Mo4Pd3 [I4/mmm, #139], spin-paired calculation by r2SCAN -> formation energy from the elements 0.0 eV per atom
PdTi7Ge16O48 [P2, #3] by HSE06 -> calculated band gap including spin-orbit coupling 3.54 eV, mass per unit volume 4.27 g cm⁻³, ΔE vs. competing phases 44 meV/atom
MgPtGa [F-43m, #216] by r2SCAN -> K_0 103 GPa
In16GeTe7S16 [Cmm2] by HSEsol -> calculated bandgap energy 1.5 eV
Hf2N2IBr [P21/m], C on N's site by r2SCAN+rVV10, against HSE06's band edges -> photon energy at the acceptor emission maximum 2.05 eV, classical carrier capture barrier ΔE_b 2.65 eV
Tl3Ru4O14 [C2, #5] by r2SCAN -> mass per unit volume 7.82 g cm⁻³, ΔE vs. competing phases 7 meV/atom, energy of cohesion 4.37 eV per atom, electronic density of states at the Fermi level N(E_F) 0.19 per eV per atom
MgHf2ZnAl8 [Pmmm] by r2SCAN -> K_0 100 GPa
Cs2CaSnBr6 [P21/c] by r2SCAN+rVV10 -> G-modulus 8 GPa, E-modulus 21 GPa
Ba2Si3O8 [P2_1/c, #14] by HSE06 -> formation energy from the elements -3.1 eV per atom; vs expt.: formation enthalpy -1000.2 kcal/mol, or -3.3364 eV/atom (298 K)
InNHCl [P2_1/c, #14] by HSE06+D3 -> formation energy from the elements -0.6 eV per atom
VO2(M1) [P2_1/c, #14] by r2SCAN+U -> maximum magnetic moment on an individual atom 0.82 Bohr magnetons, μ_0M_s 0.39 T, magnetic energy difference ΔE = E_other − E_FM (lowest-energy other order) 17 meV per magnetic atom
ScMg2 [P4/nmm, #129] by r2SCAN -> formation energy from the elements 0.0 eV per atom